Computed values

Q: What does rVV10 give for dihafnium nitride (P42/mnm, tetragonal) (+3% uniaxial strain along [001])?
A: The computed band gap is 0.00 eV.

Q: What does HSE06@PBE give for rutile germanium dioxide (-2% biaxial strain in the (001) plane)?
A: The computed band gap is 3.17 eV.
Experiment gives unstrained GeO2 (rutile, P42/mnm) a band gap of 4.68 eV.

Task: estimate the HSE06@PBE result for GaAl3B2P6 (Cm, monoclinic).
Answer: computed band gap 1.45 eV

Task: estimate the HSE06@PBE result for LiAg3Cl4 (C2/m, monoclinic).
Answer: computed band gap 2.95 eV